{"formula": "non-crystalline InGaZnO4", "case": "Ga atom (bonded to 5 O; 3.39 Å from the defect) at interstitial H (charge -1; as H on metal; nearest metals Ga at 1.7 Å, Zn at 1.7 Å, Ga at 3.0 Å, In at 3.3 Å and Ga at 3.4 Å)", "xc": "r2SCAN", "remark": "such values missed their lab check; a learned potential made the glass; the structure isn't a minimum in HSE06; usually not the lowest form at this charge", "⁷¹Ga quadrupole coupling constant (C_Q) [MHz]": 25.1, "EFG asymmetry parameter η": 0.21}
{"formula": "P42/nmc-phase Hf0.5Zr0.5O2 whose cation sites are 3.12% Ca and whose O sites are 1.56% vacant, the vacancies compensating the dopant", "case": "in-plane cell vectors of the polar phase's (111) plane scaled by -3% biaxial strain, own orientation of lowest energy, one special quasi-random Zr16Hf15CaO63 cell", "xc": "r2SCAN", "remark": "the same calculation in r2SCAN+rVV10 missed its lab check; the tetragonal cell is distorted, and is tetragonal only on average", "tr(ε^S)/3 (static, relative)": 21.6, "static relative permittivity perpendicular to the film plane, strain held fixed, 4-fold axis inclined about 55° to the normal": 17.8, "lowest eigenvalue of the clamped static dielectric tensor": 16.5, "intermediate principal component of the static permittivity tensor (clamped)": 20.3, "highest principal static k value at fixed strain": 28.1}
{"formula": "amorphous In-Ga-Zn-O (In:Ga:Zn = 1:3:2)", "case": "36 Ga atoms, sample 1, generated by quenching, no defect introduced", "xc": "r2SCAN", "remark": "not checked against measurements; a learned potential made the glass", "rms deviation of per-atom initial-state Ga 1s shifts from their mean [eV]": 0.23, "most negative initial-state Ga 1s XPS chemical shift from the mean binding energy [eV]": -0.51, "largest positive deviation of the initial-state Ga 1s core-electron binding energy (CEBE) from its mean over the atoms [eV]": 0.39}
{"formula": "gas-phase reaction [WBr5]2 → 2 WBr5", "xc": "ωB97M-V//PBE0-D3(BJ)", "remark": "not checked against measurements; a ground state's spin is unsure; spin-orbit coupling is treated only roughly", "ΔH_diss(298 K) [kJ/mol]": 57.5, "ΔG (298 K, 1 bar) [kJ/mol]": -3, "ΔG (500 K, 1 bar) [kJ/mol]": -47, "ΔG (700 K, 1 bar) [kJ/mol]": -90}
{"formula": "wurtzite AlN alloyed with B at 8.33% of the cation sites", "case": "(0001) layer biaxially strained by +3%, one Al44B4N48 quasirandom cell, no configurational averaging", "xc": "r2SCAN+rVV10", "remark": "not checked against measurements", "static relative permittivity ε_r normal to c at constant strain": 9.05, "ε_zz (static, z ∥ c) at constant strain": 10.14}
{"formula": "trimethylsilylated α-cristobalite SiO2(101) (2.4 OSiMe3/nm², 2.4 OH/nm²)", "case": "C atom (in a molecule with no bond to the surface; bonded to 2 H, O and C) of intact adsorbed EtOH, areal coverage of 0.61 per square nanometer", "xc": "HSE06 ΔSCF on r2SCAN+rVV10 geometries", "remark": "its lab check passed, but had no case like this; one of several forms of this termination", "carbon 1s ionisation energy referred to the adsorbate-free surface's vacuum level after calibration against a single measured line [eV]": 291.27}
{"formula": "SiMe3(OMe) adsorbed on Si(100)-(2×1), with one H on each dimer atom", "case": "coverage 0.85 per nm², intact", "xc": "CCSD(T)-corrected RPA+rSE//r2SCAN+rVV10", "remark": "not checked against measurements", "adsorption energy, defined as E(adsorbate/surface) − E(surface) − E(free adsorbate) [eV]": -0.33}
{"formula": "reaction hfac* + O* → CF3C(O)CC(CF3)O* + OH* on Rh(111)", "case": "hfac: hexafluoroacetylacetonate", "xc": "rev-vdW-DF2", "TS C···H distance (bond cleavage) [Å]": 1.38, "TS H···O distance (bond formation) [Å]": 1.26, "ν_imag of the transition state (magnitude, slab frozen) [cm-1]": 1307, "transition-state net Bader charge of the adsorbate [e]": -1.30, "ZPE difference between transition state and initial state [eV]": -0.14}
{"formula": "the aqueous cleavage of the Hf-O bond of HfF3-OSi(OH)3 (a cluster model of a silicate of Hf) by H2O2 (keeping its O-O bond)", "case": "3 further explicit waters, etchant at 1 mol/L, a path on which the metal first binds the new group", "xc": "ωB97M-V/SMD//B3LYP-D4", "remark": "this method missed its lab check; the metal has fewer neighbors than in many solids, so may react far more easily than its film; the metal may hold too few waters; ωB97M-V's barriers on metals are below measured ones; forms with a further bridge, which can be much lower, were left out", "gas-phase electronic component of the free-energy barrier at 25 °C [kJ/mol]": 15.8, "continuum solvation component of the Gibbs free energy barrier at 25 °C [kJ/mol]": 38.1, "zero-point component ΔE_ZPE of the Gibbs activation energy at 25 °C [kJ/mol]": 1.1, "thermal enthalpy term in the activation free energy at 25 °C [kJ/mol]": -4.4, "entropic contribution (−TΔS‡) to the Gibbs free energy of activation at 25 °C [kJ/mol]": 9.7}
{"formula": "ion-pair production in the gas phase (e + Co(C2H4)2 → C2H4⁺ + Co(C2H4)⁻ + e)", "xc": "r2SCAN-D4//ωB97X-D3(BJ)", "remark": "not checked against measurements; a ground state's spin is unsure", "thermochemical reaction threshold ΔE(0 K) [eV]": 11.74}
{"formula": "Si3Ge (P-4m2) with Al on 1.04% of the Si sites (3.8×10²⁰ cm⁻³)", "case": "ordered alloy, periodic array of neutral dopants, site beside 2 Si and 2 Ge, at the undoped r2SCAN lattice, site symmetry mm2, no spin-orbit coupling", "xc": "LAK on r2SCAN geometries", "remark": "the same calculation in HSE06 missed its lab check; another form is close in energy, and other methods may prefer it", "free-hole optical mass m_opt [m_0]": 0.355, "Drude plasma frequency [eV]": 1.21}
{"formula": "gaseous Ir(EtCp)(C2H4)2", "case": "name: (ethylcyclopentadienyl)bis(ethylene)iridium", "xc": "ωB97M-V//ωB97X-D3(BJ)", "energy of the relaxed cation relative to the cation at the neutral geometry [eV]": -0.61}
{"formula": "the gas-phase dissociative electron attachment e⁻ + ZrCl(OH) → Zr(OH)⁻ + Cl", "xc": "r2SCAN-D4//ωB97X-D3(BJ)", "remark": "not checked against measurements; a ground state's spin is unsure", "thermochemical reaction threshold ΔE(0 K) [eV]": 4.81}
{"formula": "excess Cu atom in non-crystalline La2Si2O7", "case": "q = +1, average of the lowest-energy sites of the cells", "xc": "r2SCAN", "remark": "a learned potential made the glass", "Bader charge of Cu [e]": 0.62, "total spin magnetic moment [μB]": 0}
{"formula": "SrCo2Al9", "sg": "P6/mmm", "case": "geometry optimized at the r²SCAN level", "xc": "r2SCAN + Boltzmann transport with a constant relaxation time", "remark": "this method missed its lab check on Hall coefficients for a constant mean free path", "ordinary Hall coefficient R_0 at 295 K in a weak field parallel to a (negative for electron-like carriers) [×10⁻¹⁰ m³/C]": 11.4, "low-field ordinary Hall coefficient R_H at 295 K for B ∥ c [×10⁻¹⁰ m³/C]": 11.2, "ordinary R_H at 295 K (low-field limit, directional average, negative if electron-like) [×10⁻¹⁰ m³/C]": 11.4}
{"formula": "the C11b MoSi2(110) / 11.3 C atoms per nm² / C11b MoSi2(110) junction", "case": "listed from the bottom up, close-packed rows parallel", "xc": "r2SCAN", "remark": "an idealized interface; a lower structure may exist", "Bader net charge per nm² of interface, C [e/nm²]": -13.2}
{"formula": "α-stannous oxide", "case": "N_i", "xc": "r2SCAN+rVV10", "distance between N and its nearest neighbor Sn in the -1 charge state [Å]": 1.97}
{"formula": "Si/Ti-terminated TiSi(210) with one Si atom 0.7 Å below the surface replaced by As", "case": "axes b < c < a", "xc": "rev-vdW-DF2", "height h of As above the top atoms of the bare surface [Å]": -0.50, "Δr(As) relative to the lattice site [Å]": 0.18, "nearest-neighbor As–Si distance [Å]": 2.48, "nearest-neighbor As–Ti distance [Å]": 2.50, "Bader charge on As [e]": -1.19, "max. host atom displacement [Å]": 0.10}
{"formula": "clean m-HfO2(-111)", "case": "reaction Hf(OiPr)3* + iPrOH(g) → Hf(OiPr)4* + H* (on O) at a top Hf atom (originally bonded to 6 O), 1.31 nm^2 surface supercell", "xc": "ωB97M-V//r2SCAN+rVV10", "remark": "not checked against measurements; a state may be metastable; crowded by its periodic images; the last uptake includes an O atom's return to its site", "ΔE of ligand uptake [eV]": -0.86}
{"formula": "Ge(100)-(2×1) with OH-Ge-Ge-H dimers, all oriented the same way along the row", "case": "reaction O-H* + AlCl3 → O-AlCl2* + HCl (first ligand exchange), periodic surface cell, 1.28 nm²", "xc": "HSE06-D3(BJ)//r2SCAN+rVV10", "remark": "r2SCAN+rVV10 missed its lab check on barriers", "barrier height referenced to the adsorbed state [eV]": 0.95, "saddle-point energy relative to the separated reactants [eV]": -1.48, "reverse reaction barrier measured from an intermediate [eV]": 0.20, "overall kinetic barrier for reaction and desorption (largest cumulative climb between any state and a later one) [eV]": 1.14}
{"formula": "amorphous In-Ga oxide (In:Ga = 1:1)", "case": "O atom (bonded to 1 In and 2 Ga at 1.87 to 2.06 Å), defect-free, quenched sample 3", "xc": "r2SCAN", "remark": "such values missed their lab check; a learned potential made the glass", "¹⁷O quadrupolar coupling constant C_Q [MHz]": 3.92, "EFG asymmetry parameter η": 0.58}
{"formula": "clean tungsten (110) surface", "case": "(cyclopentadienyl)tris(dimethylamido)hafnium adsorbed on a full inhibitor layer of CF3COOH (bound by CF3COOH → C2OF3* + O* + ½ H2; 3.4 per nm²), simulation cell cross-section 1.48 nm²", "xc": "r2SCAN+rVV10", "remark": "the adsorbed precursor is ionized, so this holds only at about one per cell", "minimum H(molecule)–W(surface) distance [Å]": 2.94, "elevation of the precursor's Hf above the highest non-hydrogen atom of the undisturbed layer [Å]": 2.2, "net molecular charge in the adsorbed state (Bader partitioning) [e]": 0.48}
{"formula": "the transition state of the gas-phase silylation Ga(C2H5)3 + SiH4 → Ga(C2H5)2(SiH3) + C2H6", "case": "singlet path", "xc": "ωB97X-D3(BJ)", "Ga···C separation in the bond undergoing cleavage [Å]": 2.18, "Ga–C Mayer BO (bond being broken)": 0.59, "H···Si separation in the bond undergoing cleavage [Å]": 1.87, "H–Si Mayer BO (bond being broken)": 0.37, "length of the forming Ga–Si bond [Å]": 2.62, "Ga–Si Mayer bond order (forming bond)": 0.47}
{"formula": "amorphous indium gallium oxide with an atomic In:Ga ratio of 2:1", "case": "O atom (bonded to 3 In and 1 Ga at 1.87 to 2.33 Å), sample 1, generated by quenching, no defect introduced", "xc": "r2SCAN with semicore states", "remark": "such values missed their lab check; a learned potential made the glass", "¹⁷O quadrupolar coupling constant C_Q [MHz]": 2.79}